Calculated properties

formula & space group & system & method & result \\
\hline
Au$_{2}$Cu$_{2}$SbSn & I4mm & - & MACE-MPA-0 (machine-learned potential) & volume 19.0 Å³ per atom \\
YRu2GeSi & I4mm & +3% biaxial strain in the (001) plane & r2SCAN+SOC & energy relative to the unstrained cell 27.68 meV/atom; mean in-plane stress, positive in tension 8.464 GPa \\
MgSc2HfO6 & R-3 & - & GW (G0W0@PBEsol) & calculated band gap 6.93 eV \\
GaPbIO6 & P312 & - & HSE06 & calculated smallest direct gap 3.525 eV \\
SrCaPtCu & F-43m & - & SG4 & volume 22.7 Å³ per atom \\
Ga$_{2}$La$_{3}$ & I4/mmm & -1.5% biaxial strain in the (001) plane & HSE06 & calculated band gap 0.00 eV \\
BaSc$_{2}$Zn$_{2}$ & Cmmm & - & HSE12s & lowest optical phonon at the zone centre (negative if imaginary) -45.56 cm⁻¹ \\
tungsten diarsenide & P6$_{3}$/mmc & - & r²SCAN & density 9.590 g/cm³; mean distance to the nearest neighbour 2.458 Å; lattice constant a 3.503 Å; lattice constant c 10.88 Å; mean distance from the W site to its 6 nearest neighbours 2.521 Å \\
Tl3ClBr2 & P-3m1 & - & HSE06+BSE & refractive index at 589 nm with excitons 2.566 \\
Rb4SeTe & R-3m & -2.4% biaxial strain in the (11-20) plane & LDA & volume 42.2 Å³ per atom \\
Hf2Ta3WC6 & P-3m1 & - & HISS+SOC & calculated band gap 0.00 eV \\
NiRh$_{4}$ & I4/m & - & HSE03 & density of states within about 0.2 eV of the Fermi level 1.110 states/eV per atom \\